DFT results

According to r2SCAN, Y3Cu4Zn4 (space group Immm) has an Y 4d orbital occupancy per atom of 2.4, an occupied Y 4d band center relative to the Fermi level of -2.12 eV, a Cu 3d orbital occupancy per atom of 9.7, an occupied Cu 3d band center relative to the Fermi level of -3.24 eV, a Zn 3d orbital occupancy per atom of 10 and an occupied Zn 3d band center relative to the Fermi level of -7.36 eV.

According to r²SCAN shifted to the HSE06 gap, NaSH (space group P21/m) has a long-wavelength refractive index of 1.80, an electronic contribution to the dielectric constant of 3.25, a refractive index n (λ = 589 nm) of 1.85, a Δn (long-wavelength limit) of 0.022, a Δn(589 nm) of 0.014 and an Abbe value of 25.

At the r²SCAN+rVV10 level, monoclinic Ga₂CuSe₃Cl (space group Cm, No. 8) shows a Cu 3d orbital occupancy per atom of 9.8, an occupied Cu 3d band centre relative to the VBM of -1.73 eV, a Ga 4s orbital occupancy per atom of 1.0, an occupied Ga 4s band centre relative to the VBM of -8.10 eV, a Ga 4p orbital occupancy per atom of 1.6 and a Se 4p orbital occupancy per atom of 4.5.

According to r2SCAN, CaPdF6 (space group P-31c) has a Pugh's ratio B/G of 1.80, a longitudinal wave speed cL of 3.41 km/s, a vt of 1.93 km/s, a mean sound velocity vm of 2.14 km/s, a ΘD of 264 K and a minimum phonon thermal conductivity of 0.69 W m⁻¹ K⁻¹.

According to HSE06, tetragonal lanthanum iridium copper silicide (La₂Ir₃CuSi₄) (space group P4̄m2, No. 115) has a calculated band gap of 0.00 eV.

According to r2SCAN, tetragonal HfPd₆Al intermetallic (space group P4/mmm, No. 123) has an average volume per atom of 15.2 Å3/atom.

At the r²SCAN+rVV10 level, rhombohedral sodium lithium tin bromide (Na₂LiSnBr₆) (space group R3, No. 146) shows a splitting between the top valence band and the next same-spin band of 1.67 eV.

At the r2SCAN level, hexagonal titanium palladium carbide (Ti₂PdC) (space group P6₃/mmc, No. 194) shows a DOS at the Fermi level of 0.84 per eV per atom.

At the r2SCAN level, LaGdO2Te (space group I4mm) shows a Bader volume averaged over La sites of 19.9 Å3, a Bader volume averaged over Gd sites of 16.5 Å3, a Bader volume averaged over O sites of 13.4 Å3 and a Bader volume averaged over Te sites of 42.4 Å3.

At the r²SCAN+rVV10 level, orthorhombic AGSe (space group Pmn2₁, No. 31) shows an interband imaginary permittivity ε″ at 0.5 eV of 2.3, an interband imaginary permittivity ε″ at 0.75 eV of 1.3, an interband imaginary permittivity ε″ at 1 eV of 2.0, an interband imaginary permittivity ε″ at 1.25 eV of 3.0, an interband imaginary permittivity ε″ at 1.5 eV of 3.9 and an interband imaginary permittivity ε″ at 2 eV of 4.7.

According to r2SCAN, SrRhIrGa2 (space group I-4m2) has a shear modulus of 48.3 GPa, an elastic modulus of 123 GPa, a Poisson's ratio ν of 0.27, a calculated density of 9.03 g/cm³, a B of 88.1 GPa and an elastic anisotropy index Aᵁ of 0.28.

According to r2SCAN, tetragonal calcium platinum copper phosphide (Ca₂Pt₇CuP₃) (space group I4̄m2, No. 119) has a Cu quadrupolar coupling magnitude of 6.00 MHz and a highest Cu NQR frequency of 3.00 MHz.

At the r2SCAN level, orthorhombic barium gold arsenide (Ba₂Au₃As) (space group Fmmm, No. 69) shows a Bader volume averaged over Ba sites of 26.4 Å3, a Bader volume averaged over Au sites of 29.1 Å3 and a Bader volume averaged over As sites of 28.4 Å3.

According to r2SCAN, tetragonal PdAuZnAl intermetallic (space group P4mm, No. 99) has a Pd 4d contribution to N(EF) in states per eV per Pd atom of 0.17, an Au 5d contribution to N(EF) in states per eV per Au atom of 0.071, a Zn 3d contribution to N(EF) in states per eV per Zn atom of 0.006 and an Al 3p contribution to N(EF) in states per eV per Al atom of 0.29.

According to r2SCAN, orthorhombic Sc₆PtAl₅ intermetallic (space group Cmmm, No. 65) has a lightness in the CIE L*a*b* color space of 79, a CIELAB a* of 0.00, a colour coordinate b* of 4 and a metric chroma C*ab of 4.

At the r2SCAN level, cubic Pd₇Sn intermetallic (space group Fm3̄m, No. 225) shows a DOS at the Fermi level of 1.02 per eV per atom.

At the r2SCAN level, tetragonal VAuGa intermetallic (space group P4/nmm, No. 129) shows a real dielectric function ε1(633 nm) of 11 and an ε2 at 633 nm of 25.

According to r2SCAN, the Mössbauer hyperfine parameters of 99Ru in monoclinic yttrium ruthenium silicide (Y₃Ru₂Si₄) (space group C2/m, No. 12) has a chemical isomer shift of Ru relative to ruthenium metal of -0.25 mm/s, a Mössbauer quadrupole coupling of ruthenium of 0.37 mm/s, a principal EFG component Vzz at the Ru site of 4.83 ×10²¹ V/m² and a η of the EFG at Ru of 0.49.

According to r2SCAN, monoclinic SrCu(OH)₄·H₂O (space group P2/c, No. 13) has a CBM effective mass of 18.00 m_0.

At the r2SCAN level, RbSc2InS4 (space group P-6m2) shows a CBM effective mass of 0.99 m_0.

According to r2SCAN, tetragonal ordered Ta₁.₈Nb₀.₂O₅ (space group I4̄, No. 82) has a principal EFG component Vzz at the Nb site of 8.13 ×10²¹ V/m², a η of the EFG at Nb of 0.00, a Nb quadrupolar coupling magnitude of 62.9 MHz and a highest Nb NQR frequency of 10.5 MHz.

At the r²SCAN+U level, inverse spinel nickel ferrite (space group Imma, No. 74) shows an electron density-of-states effective mass of 2.5 m_0, a Nc at 300 K of 9.9e+19 cm⁻³, an energy offset of the next same-spin conduction band of 0.33 eV, an energy separation to the opposite-spin conduction band minimum of 0.67 eV, a hole eff. mass of 1.7 m_0 and a hole density-of-states effective mass of 1.1 m_0.

At the r²SCAN+rVV10 level, Ba3Sr3Bi2N2 (space group P63/mmc) shows a Pugh's ratio B/G of 1.24, a longitudinal wave speed cL of 3.67 km/s, a vt of 2.28 km/s, a mean sound velocity vm of 2.52 km/s, a ΘD of 239 K and a minimum phonon thermal conductivity of 0.47 W m⁻¹ K⁻¹.

According to r2SCAN, SrPd4Sn6 (space group I-42m) has an optical reflectivity R at 450 nm of 60 %, an optical reflectivity R at 550 nm of 61 %, an optical reflectivity R at 633 nm of 62 % and an optical reflectivity R at 650 nm of 63 %.

At the r2SCAN level, tetragonal yttrium nickel gallium silicide (Y₂Ni₃GaSi₄) (space group P4̄m2, No. 115) shows a principal EFG component Vzz at the Y site of 4.67 ×10²¹ V/m², a η of the EFG at Y of 0.37, a principal EFG component Vzz at the Ga site of -3.49 ×10²¹ V/m², a η of the EFG at Ga of 0.00, a Ga quadrupolar coupling magnitude of 14.4 MHz and a highest Ga NQR frequency of 7.22 MHz.

At the r2SCAN level, Ti4TaAl3 (space group P4/mmm) shows a Ti 3d contribution to N(EF) in states per eV per Ti atom of 0.95, a Ta 5d contribution to N(EF) in states per eV per Ta atom of 0.51 and an Al 3p contribution to N(EF) in states per eV per Al atom of 0.18.

According to r2SCAN, tetragonal lanthanum rhodium phosphide (LaRh₃P) (space group I4mm, No. 107) has an unscreened free-electron (Drude) plasma energy of 3.31 eV, a minimum Drude plasma frequency over polarization directions of 3.09 eV, a lowest bulk plasmon energy of 9.19 eV, a solar absorptance of an opaque sample of 42 %, a T_lum (film thickness 10 nm) of 19 % and a width of the photon-energy range with hyperbolic dispersion of 0.00 eV.

At the r2SCAN level, trigonal Sc₃MgIr₈ intermetallic (space group P3m1, No. 156) shows a real dielectric function ε1(633 nm) of 1.4 and an ε2 at 633 nm of 38.

According to r2SCAN, TaNb6Pd (space group I4/mmm) (remark: metallic, and in good metals electrons carry most of the heat) has an electronic part of the thermal conductivity at 300 K derived from the electrical resistivity via the W–F law of 28 W m⁻¹ K⁻¹, a Pugh's ratio B/G of 3.22, a longitudinal wave speed cL of 5.14 km/s, a vt of 2.41 km/s, a mean sound velocity vm of 2.71 km/s, a ΘD of 310 K and a minimum phonon thermal conductivity of 0.82 W m⁻¹ K⁻¹.

At the r2SCAN level, La3NiGa3Ge2 (space group P-62m) (remark: metallic, and in good metals electrons carry most of the heat) shows a Pugh's ratio B/G of 2.33, a longitudinal wave speed cL of 4.06 km/s, a vt of 2.12 km/s, a mean sound velocity vm of 2.37 km/s, a ΘD of 252 K and a minimum phonon thermal conductivity of 0.58 W m⁻¹ K⁻¹.

At the r²SCAN+U level, BaInVF6 (space group P3m1) shows a shear modulus of 20.0 GPa, an elastic modulus of 52.3 GPa, a Poisson's ratio ν of 0.31, a calculated density of 5.11 g/cm³, a B of 44.9 GPa and an elastic anisotropy index Aᵁ of 0.15.

According to r2SCAN, tetragonal TiPdPt₂ intermetallic (space group P4/mmm, No. 123) (remark: metallic, and in good metals electrons carry most of the heat) has a Pugh's ratio B/G of 2.08, a longitudinal wave speed cL of 5.09 km/s, a vt of 2.75 km/s, a mean sound velocity vm of 3.07 km/s, a ΘD of 371 K and a minimum phonon thermal conductivity of 0.97 W m⁻¹ K⁻¹.